We ran DFT-r2SCAN on substitutional P on Ni sites at the NiAl(110)/TaN(0001) interface (WC-type TaN, Ta-terminated) (one solute atom per 1.51 nm², matched at 13:20 surface cells, rotated by 16.1°, TaN strained by 1.5% and -0.6%) (remark: not checked against measurements; an idealized interface, with no sites tried inside the TaN; the host has moments that may be an artifact; the conductor would break within itself first) and found that its free-surface segregation energy from a substitutional site in bulk NiAl (negative if bound) (solute on the TaN fracture surface) is -3.83 eV.
When S substituting for Ni at the coincidence interface of NiAl(110) with bcc Ta(110) (one solute atom per 0.70 nm², matched at 2:3 surface cells, rotated by 0°, Ta strained by 0.1% and 0.1%) is calculated with DFT-r2SCAN (remark: not checked against measurements; an idealized interface, with no sites tried inside the Ta; the conductor would break within itself first), the free-surface segregation energy from a substitutional site in bulk NiAl (negative if bound) (solute on the NiAl fracture surface) is -3.53 eV.
We ran DFT-r2SCAN on Al-site S at the coincidence interface of NiAl(110) on O-terminated α-quartz SiO₂(0001) (one solute atom per 1.74 nm², matched at 15:8 surface cells, rotated by 30°, SiO2 strained by 2.9% and 0.8%) (remark: not checked against measurements; an idealized interface, with no sites tried inside the SiO2; the partner has distorted; a lower, rearranged form isn't counted; the conductor would break within itself first; the fracture surfaces are metastable; the bare oxygen-rich face may have a lower form) and found that its free-surface segregation energy from a substitutional site in bulk NiAl (negative if bound) (solute on the NiAl fracture surface) is -5.02 eV.